At the harmonic transition-state theory on r2SCAN+rVV10//rev-vdW-DF2 level, the reaction cyclo[C(C(C)2)CCC(CH3)(O)CHCH]* → cyclo[C(CC)CCC(CH3)(O)CHCH]* + C* on Ru(10-11) (remark: the same calculation in rev-vdW-DF2 missed its lab check on barriers) shows a log10(kf/s⁻¹) at 200 °C of 6.3, a log10(kf/s⁻¹) at 300 °C of 7.6, a log10(kf/s⁻¹) at 400 °C of 8.5 and a log10 of the reverse rate constant in s⁻¹ at 300 °C, per site at unit coverages of -0.8. According to harmonic transition-state theory on optB88-vdW//rev-vdW-DF2, the reaction of adsorbed CH with adsorbed O to form adsorbed OH and adsorbed C on Ir(111) (remark: the same calculation in rev-vdW-DF2 missed its lab check on barriers) has a log10(kf/s⁻¹) at 200 °C, per site at unit coverages of -6.7, a log10(kf/s⁻¹) at 300 °C, per site at unit coverages of -3.2, a log10(kf/s⁻¹) at 400 °C, per site at unit coverages of -0.7 and a log10 of the reverse rate constant in s⁻¹ at 300 °C, per site at unit coverages of 3.3. At the harmonic transition-state theory on RPBE//rev-vdW-DF2 level, the surface reaction MoOI₃_ads → MoOI₂_ads + I_ads on Mo(110) with 14.3 × 10¹⁴ cm⁻² of preadsorbed Si (1.12 nm² cell) shows a log10(kf/s⁻¹) at 200 °C of 7.8, a log10(kf/s⁻¹) at 300 °C of 8.5 and a log10(kf/s⁻¹) at 400 °C of 9.1. At the harmonic transition-state theory on r2SCAN+rVV10//rev-vdW-DF2 level, C₂H₂* dissociation to CHC* + H* at the (211) surface of rhodium (remark: the same calculation in rev-vdW-DF2 missed its lab check on barriers; the slab's lower magnetic state isn't used) shows a log10(kf/s⁻¹) at 200 °C of 12.7, a log10(kf/s⁻¹) at 300 °C of 12.8, a log10(kf/s⁻¹) at 400 °C of 12.9, a log10 of the reverse rate constant in s⁻¹ at 300 °C, per site at unit coverages of 7.1 and a log10 of the reactive sticking probability at 300 °C of 0.0. According to harmonic transition-state theory on RPBE//rev-vdW-DF2, the reaction CH3NH2* → CH3* + NH2* on Si/Ti-terminated C54-TiSi2(131) (axes a < b < c) has a log10(kf/s⁻¹) at 200 °C of -9.4, a log10(kf/s⁻¹) at 300 °C of -5.6, a log10(kf/s⁻¹) at 400 °C of -3.0, a log10 of the reverse rate constant in s⁻¹ at 300 °C, per site at unit coverages of -7.1 and a log10 of the reactive sticking probability at 300 °C of -13.3. At the harmonic transition-state theory on optB88-vdW//rev-vdW-DF2 level, Ti(NH₂)F(ad) → Ti(HF)(NH)(ad) on TiN(100) (N/Ti-terminated) (remark: the same calculation in rev-vdW-DF2 missed its lab check on barriers; probably too high; only an estimate, as no saddle converged; a reactant or product has no intact minimum) shows a log10(kf/s⁻¹) at 200 °C of -16.4, a log10(kf/s⁻¹) at 300 °C of -10.9 and a log10(kf/s⁻¹) at 400 °C of -7.0.